Calculated properties

cubic Al1 Cu1 Ru1 (F-43m, cubic) ((111) biaxial strain, ε = +1.5%) was studied in PET-MAD-S 1.6 (machine-learned potential), where its total energy per atom referenced to zero strain equals 1.319 meV/atom and its mean in-plane stress (negative in compression) equals 1.115 GPa. Within revPBE, tetragonal Cu3 Fe1 (P4/mmm, tetragonal) ((001) biaxial strain, ε = +2.4%) (remark: doubtful: it includes the strain energy of another functional's geometry) is found to have a total energy per atom referenced to zero strain of -5.872 meV/atom. tetragonal Mn1 O6 Sr2 Ti1 (P4/mmm, tetragonal) ((001) biaxial strain, ε = -0.8%) was studied in SevenNet-l3i5 (machine-learned potential) (remark: not the ground state), where its total energy per atom referenced to zero strain equals 1.204 meV/atom and its mean in-plane stress (negative in compression) equals -2.030 GPa. Within GFN1-xTB (tight binding), orthorhombic Al2 In1 P3 (Pmm2, orthorhombic) ((010) biaxial strain, ε = -3.6%) is found to have a total energy per atom referenced to zero strain of 23.86 meV/atom and a mean in-plane stress (negative in compression) of -4.687 GPa. L12 AuCu3 (Pm-3m) (+1.5% shear strain between [110] and [001]) was studied in EAM (force field), where its total energy per atom referenced to zero strain equals 0.712 meV/atom and its stress in shear equals 1.169 GPa. SnGeSi2O8 (Cmm2) (-1% uniaxial strain along [100]) was studied in SevenNet-l3i5+D3(BJ) (machine-learned potential), where its total energy per atom referenced to zero strain equals 1.250 meV/atom and its longitudinal stress in uniaxial tension (+) or compression (−) equals -4.329 GPa. Within DFT (PBEsol), epsilon-Bi2O3 (under biaxial strain of +1% in the (100) plane, other dimensions fixed) is found to have a total energy per atom referenced to zero strain of 0.755 meV/atom and a mean in-plane stress (negative in compression) of 1.044 GPa. Within DFT-LDA, trigonal ordered Sn0.5Ge0.5O2 (P-3m1, trigonal) ((0001) biaxial strain, ε = -2%) is found to have a total energy per atom referenced to zero strain of 12.97 meV/atom and a mean in-plane stress (negative in compression) of -8.888 GPa.